First-principles data

Ir2SnSb in Pmc21 by DFT-r2SCAN -> bare Drude plasma energy 3.70 eV, minimum unscreened ħω_p over polarizations 2.96 eV, first (lowest) plasmon energy 19.45 eV, α_s (opaque sample) 47 %, visible light transmittance of a 10 nm film 26 %, width of the energy range where the principal components of Re ε differ in sign 0.00 eV
NpRhIr2B2 in Cmmm by DFT-r2SCAN -> bare Drude plasma energy 3.93 eV, minimum unscreened ħω_p over polarizations 2.71 eV, first (lowest) plasmon energy 16.04 eV, α_s (opaque sample) 44 %, visible light transmittance of a 10 nm film 21 %, width of the energy range where the principal components of Re ε differ in sign 0.00 eV
Ir2PdSc4 in R-3m, rhombohedral by DFT-r2SCAN -> bare Drude plasma energy 4.10 eV, first (lowest) plasmon energy 11.26 eV, α_s (opaque sample) 47 %, visible light transmittance of a 10 nm film 26 %, width of the energy range where the principal components of Re ε differ in sign 0.00 eV, mean ε2 over 800–2500 nm (interband only, no Drude term) 23
Hf4O in Cmce, orthorhombic by DFT-r2SCAN -> bare Drude plasma energy 3.20 eV, minimum unscreened ħω_p over polarizations 2.40 eV, first (lowest) plasmon energy 15.43 eV, α_s (opaque sample) 46 %, visible light transmittance of a 10 nm film 21 %, width of the energy range where the principal components of Re ε differ in sign 0.00 eV
Mg2Sc in P6/mmm, hexagonal by DFT-r2SCAN -> bare Drude plasma energy 4.54 eV, minimum unscreened ħω_p over polarizations 4.21 eV, first (lowest) plasmon energy 3.03 eV, transparency window width above the plasmon energy 0.00 eV, plasmonic figure of merit −ε′/ε″ at 633 nm 0.78, α_s (opaque sample) 35 %
Ge3La2SiZn4 in P-4m2, tetragonal by DFT-r2SCAN -> bare Drude plasma energy 4.56 eV, minimum unscreened ħω_p over polarizations 1.60 eV, first (lowest) plasmon energy 14.23 eV, α_s (opaque sample) 39 %, visible light transmittance of a 10 nm film 17 %, width of the energy range where the principal components of Re ε differ in sign 0.28 eV
Nb2Pd9Ga in P4/mmm by DFT-r2SCAN -> bare Drude plasma energy 2.86 eV, minimum unscreened ħω_p over polarizations 2.45 eV, first (lowest) plasmon energy 20.99 eV, α_s (opaque sample) 39 %, visible light transmittance of a 10 nm film 11 %, width of the energy range where the principal components of Re ε differ in sign 0.00 eV
Mg2NbPd8 in C2/m, monoclinic by DFT-r2SCAN -> bare Drude plasma energy 3.10 eV, minimum unscreened ħω_p over polarizations 2.69 eV, first (lowest) plasmon energy 8.71 eV, plasmonic figure of merit −ε′/ε″ at 633 nm 0.01, α_s (opaque sample) 37 %, visible light transmittance of a 10 nm film 13 %
Al4IrLaPd2 in R-3m, rhombohedral by DFT-r2SCAN -> bare Drude plasma energy 4.16 eV, minimum unscreened ħω_p over polarizations 2.99 eV, first (lowest) plasmon energy 15.87 eV, plasmonic figure of merit −ε′/ε″ at 633 nm 0.14, α_s (opaque sample) 44 %, visible light transmittance of a 10 nm film 31 %
Ag7ZnGa2Sn2 in Cmmm by DFT-r2SCAN -> bare Drude plasma energy 7.31 eV, minimum unscreened ħω_p over polarizations 6.73 eV, first (lowest) plasmon energy 10.57 eV, plasmonic figure of merit −ε′/ε″ at 633 nm 1.1, α_s (opaque sample) 20 %, visible light transmittance of a 10 nm film 23 %
Mg5Au6Zn in Immm by DFT-r2SCAN -> bare Drude plasma energy 7.91 eV, minimum unscreened ħω_p over polarizations 7.50 eV, plasmonic figure of merit −ε′/ε″ at 633 nm 1.8, α_s (opaque sample) 15 %, visible light transmittance of a 10 nm film 21 %, width of the energy range where the principal components of Re ε differ in sign 0.00 eV
CoFe3W2 in P63/mmc, hexagonal by DFT-r2SCAN -> bare Drude plasma energy 2.59 eV, minimum unscreened ħω_p over polarizations 2.44 eV, first (lowest) plasmon energy 9.47 eV, α_s (opaque sample) 39 %, visible light transmittance of a 10 nm film 14 %, width of the energy range where the principal components of Re ε differ in sign 0.00 eV